r2SCAN run on ScZrOs2 (Fm-3m), (3 1 1) face finished: E_surf = 2.5 J/m^2